We ran r²SCAN on YFe4P2 [P42/mnm, #136] and found that its magnetic moment is 1.47 μB/atom.